Simulation summary

single gas-phase pair of neutral Ti and Ge atoms, classical trajectories on the repulsive branch of the lowest potential curve found, Ti impinging on stationary Ge, laboratory impact energy
functional: scalar-relativistic r²SCAN
remark: not checked against measurements
Sn at 166 eV: 294 eV Å²
Sn at 498 eV: 530 eV Å²
Sn at 1659 eV: 885 eV Å²
Sn at 4977 eV: 1350 eV Å²

a-In-Ga-O (In:Ga = 2:1) containing an H_i defect, structure 5, 180 atoms per cell
functional: DD-PBE0
remark: a learned potential made the glass; not checked against measurements
depth of the (+1/-1) level below the conduction band edge with each charge state at its most stable site and only the hydride counted at -1: -0.72 eV
energy separation EC − ET for the +1/-1 transition between the lowest-energy sites of the two charge states: -0.53 eV

the reaction Mo(NH2)Cl5* → Mo(NH)Cl5* + H* on Mo/N-terminated β-Mo2N(001)
functional: rev-vdW-DF2
remark: this method puts whole depositions too far uphill
reaction energy relative to isolated adsorbed species, without coadsorbate interactions: 0.12 eV

formation of HI* and Al* from AlI* and H* on Mo(111)
functional: harmonic transition-state theory on rev-vdW-DF2
remark: this method missed its lab check on barriers; only an estimate, as no saddle converged
log10 of the forward rate coefficient in s⁻¹ per surface site at 200 °C, for unit coverages of the reactants: -8.4
log10 of the forward rate coefficient in s⁻¹ per surface site at 300 °C, for unit coverages of the reactants: -4.6
log10 of the forward rate coefficient in s⁻¹ per surface site at 400 °C, for unit coverages of the reactants: -1.9
300 °C reverse rate constant per site at unit coverages, log10(k/s⁻¹): 10.2

CHF3 on the 0.25 ML fcc-O (2×2) precovered Ir(111) surface, 0.98 intact molecules per nm²
functional: rev-vdW-DF2
remark: not checked against measurements
E_slab+ads − E_slab − E_ads,free: -0.23 eV

Ru(0001) with adsorbed CH3
functional: detailed balance with unit sticking on rev-vdW-DF2
remark: this method missed its lab check on binding energies
log10 of the desorption rate constant in s⁻¹ at 200 °C: -9.2
log10 of the desorption rate constant in s⁻¹ at 300 °C: -4.7
log10 of the desorption rate constant in s⁻¹ at 400 °C: -1.6

α-cristobalite SiO2(101) surface with 4.9 single silanol groups/nm², reaction O-SiH(NMe2)2* + OH → O-Si(NMe2)2* + H2O (hydrogen abstraction by a radical; following O-H* + SiH(NMe2)3 → O-SiH(NMe2)2* + HNMe2; the grafted Si is bonded to one O of the surface), simulation cell of area 1.63 nm²
functional: rev-vdW-DF2//r²SCAN+rVV10
remark: not checked against measurements; no saddle was found
largest energy rise from any state to any later state along the reaction coordinate, including product desorption: 0.23 eV

amorphous InGaZnO4 (cooled at 270 K/ps), O atom (bonded to 2 In and 2 Zn at 1.97 to 2.16 Å), defect-free, quenched sample 4
functional: DFT (r2SCAN)
remark: such values missed their lab check; a learned potential made the glass
nuclear quadrupole coupling constant C_Q of ¹⁷O: -1.91 MHz
electric-field-gradient (EFG) asymmetry η: 0.89

gas-phase dissociative electron attachment e⁻ + GaHMeCl → GaHMe⁻ + Cl
functional: B2GP-PLYP-D3(BJ)//ωB97X-D3(BJ)
remark: not checked against measurements
0 K thermochemical threshold energy: 3.68 eV

amorphous Al2O3 with 7.2×10¹⁴ OH/cm², reaction HCOOH → O2CH* + H* (by O-H scission), supercell area of 1.11 nm²
functional: r²SCAN+rVV10
remark: this method missed its lab check on barriers; one patch of a glass that a learned potential made; the slab has a lower form
TS energy relative to separated reactants: -1.12 eV

beta-gallium oxide, Au_Ga defect, Ga_oct site, charge state +2, n_def = 1 × 10²⁰ cm⁻³, scattering by free carriers not included
functional: PBEsol (partly with r²SCAN force constants) + T-matrix and Boltzmann transport
remark: the same calculation in r2SCAN missed its lab check on dopants that give free carriers; the defect's scattering is probably a little low
mean inverse phonon lifetime at 1.5 THz from defect-induced force-constant changes alone: 1.6 ns⁻¹
mean inverse phonon lifetime at 2 THz from defect-induced force-constant changes alone: 7.1 ns⁻¹
mean inverse phonon lifetime at 3 THz from defect-induced force-constant changes alone: 29 ns⁻¹
mean inverse phonon lifetime at 4 THz from defect-induced force-constant changes alone: 49 ns⁻¹
mean inverse phonon lifetime at 6 THz from defect-induced force-constant changes alone: 79 ns⁻¹

amorphous indium gallium zinc oxide with an atomic ratio of In:Ga:Zn = 2:2:1, In atom (bonded to 5 O; 3.08 Å from the defect) at interstitial H (charge -1; as a hydroxyl; nearest metals Ga at 2.7 Å, Zn at 2.7 Å, In at 2.9 Å, In at 2.9 Å and In at 3.1 Å)
functional: LAK on r²SCAN geometries
remark: such values missed their lab check, which had only other elements; a learned potential made the glass; metals trap two of the electrons, and in HSE06 such forms are almost never as stable as charge +1
¹¹⁵In NQCC (C_Q): 143 MHz

bare Si(100) slab with p(2×2) dimer buckling, Hf atom (bonded to 4 Cl, and to 2 Si of the surface) of intact adsorbed HfCl4, 0.85 nm⁻² coverage
functional: r²SCAN ΔSCF on r²SCAN+rVV10 geometries
remark: not checked against measurements; at best metastable, as a reacted form is lower; less sure, as electrons probably drifted into a level that the hole pulls down; less sure for a transition metal in a compound
hafnium 4f7/2 core-electron binding energy shift (ΔCEBE) from Hf bonded to 4 Cl in gaseous HfCl4: -2.06 eV
core-hole screening part of the Hf 4f7/2 CLS relative to Hf coordinated to 4 Cl in an isolated HfCl4 molecule: -2.44 eV

TiN(111), with a full layer of F in the places of the next N, reaction F* + aniline → NHPh* + HF, 0.93 nm² cell
functional: r²SCAN+rVV10
remark: this method missed its lab check on barriers
activation energy from the adsorbed state: 2.35 eV
TS energy relative to separated reactants: 1.78 eV

layer of (001)-oriented m-ZrO2 with an amorphous SiO2 underlayer, Si atom (bonded to 4 O at 1.61 to 1.64 Å; 5.7 Å into the amorphous SiO2 from the interface) in a stack
functional: HSE06 ΔSCF
remark: atoms' shifts narrowly missed their lab check; one small model of the interface; the frozen core made Si's shifts 12% too large in test molecules
Si 2p CLS vs. mean BE inside a-SiO2: 0.24 eV

monoclinic hafnium oxide, Hf_i defect, charge +2, atom: Hf with 7 O at 2.05 to 2.26 Å, 4.2 Å from the defect
functional: PBEsol ΔSCF on r²SCAN geometries
remark: such values missed their lab check, which had only other elements; the frozen core may make Hf's shifts 10 to 20% too large; less sure, as charge may have moved towards the hole
Hf 4f binding energy shift with respect to the pristine bulk: 0.33 eV